Within MACE-MPA-0 (machine-learned potential), cubic Ge$_3$N$_4$ [I$\bar{4}$3d] (-0.75% biaxial strain in the (110) plane) is found to have a volume of 12 Å³/atom.
Within HSE06@PBE, tetragonal ZnO [P4$_2$/mnm] (at 4.5 GPa) is found to have a calculated E$_g$^dir of 2.672 eV. In the lab, ZnO (wurtzite, P63mc) at ambient pressure shows a band gap of 3.37 eV.